Within r2SCAN, RhMgSr2O6 (space group I4/m, tetragonal) is found to have a rms displacement at 298 K (O, c) of 0.099 Å and a rms displacement at 298 K (O, perpendicular to c) of 0.097 Å.

ordered Mg0.5Hg0.5Se (space group P-4m2, tetragonal) was studied in r²SCAN+rVV10, where its rms displacement at 298 K (Mg, c) equals 0.149 Å, its rms displacement at 298 K (Mg, perpendicular to c) equals 0.144 Å, its rms displacement at 298 K (Hg, c) equals 0.209 Å, its rms displacement at 298 K (Hg, perpendicular to c) equals 0.188 Å, its rms displacement at 298 K (Se, c) equals 0.143 Å and its rms displacement at 298 K (Se, perpendicular to c) equals 0.144 Å.

Mn2Sr2O4Se (space group Pnma, orthorhombic) was studied in r2SCAN, where its rms displacement at 298 K (O, a) equals 0.086 Å, its rms displacement at 298 K (O, b) equals 0.082 Å, its rms displacement at 298 K (O, c) equals 0.100 Å, its rms displacement at 298 K (Se, a) equals 0.099 Å, its rms displacement at 298 K (Se, b) equals 0.114 Å and its rms displacement at 298 K (Se, c) equals 0.097 Å.

Within r2SCAN, Ba3Ho2Cu2PtO10 (space group C2/m) is found to have a rms displacement at 298 K (Cu, a) of 0.069 Å, a rms displacement at 298 K (Cu, b) of 0.070 Å, a rms displacement at 298 K (Cu, c) of 0.072 Å, a rms displacement at 298 K (Pt, a) of 0.056 Å, a rms displacement at 298 K (Pt, b) of 0.059 Å and a rms displacement at 298 K (Pt, c) of 0.053 Å.